Computed values

decomposition of surface-bound CH₃C(O)₂CHC(CH₂)O to surface-bound CH₃C(O)₂CHC(CH)O and hydrogen adatom on Ru(10-15) by optB88-vdW//rev-vdW-DF2 (remark: the same calculation in rev-vdW-DF2 missed its lab check) -> E_a from the adsorbed reactant 1.21 eV
decomposition of surface-bound CCHCHC to 2 surface-bound CHC fragments on aluminum/nickel-terminated NiAl(110) by r²SCAN+rVV10//rev-vdW-DF2 (remark: the same calculation in rev-vdW-DF2 missed its lab check) -> E_a from the adsorbed reactant 1.31 eV
step SiCl₂N(C(CH₃)(NCH(CH₃)₂))(CH(CH₃)₂)(ad) → SiClN(C(CH₃)(NCH(CH₃)₂))(CH(CH₃)₂)(ad) + Cl(ad) at the Ni-terminated (100) face of δ-phase Ni₂Si (axis convention b < a < c) by r²SCAN+rVV10//rev-vdW-DF2 (remark: the same calculation in rev-vdW-DF2 missed its lab check; the barrier may be too low, as DFT didn't follow the whole path) -> E_a from the adsorbed reactant 0.26 eV
Ir(C₂H₄)F₅* fragmentation step giving IrF₅* + C₂H₄* on an Ir(111) slab by optB88-vdW//rev-vdW-DF2 (remark: the same calculation in rev-vdW-DF2 missed its lab check; only an estimate, as no saddle converged) -> E_a from the adsorbed reactant 1.95 eV
H loss from cyclo[CH(CH₂CH₃)CH₂CH₂CH₂CH₂]* to the surface, giving cyclo[C(CH₂CH₃)CH₂CH₂CH₂CH₂]* + H*, on Ni(111) by r²SCAN+rVV10//rev-vdW-DF2 (remark: the same calculation in rev-vdW-DF2 missed its lab check) -> E_a from the adsorbed reactant 1.11 eV, energy of the activated complex relative to the reactant in the gas phase 0.22 eV
the reaction Mo(OH)* → MoO* + H* on Mo/N-terminated β-Mo2N(001) by RPBE//rev-vdW-DF2 -> E_a from the adsorbed reactant 1.35 eV
decomposition of surface-bound Al(CH₃)F to surface-bound Al(CH₃) and fluorine adatom on Mo(111) by r²SCAN+rVV10//rev-vdW-DF2 (remark: the same calculation in rev-vdW-DF2 missed its lab check) -> E_a from the adsorbed reactant 0.65 eV
scission of SiHCl₃* into SiCl₃* and H* on Si-terminated MnP-type RhSi(011) (cell axes ordered b < a < c) by optB88-vdW//rev-vdW-DF2 (remark: the same calculation in rev-vdW-DF2 missed its lab check) -> E_a from the adsorbed reactant 0.08 eV, energy of the activated complex relative to the reactant in the gas phase -0.50 eV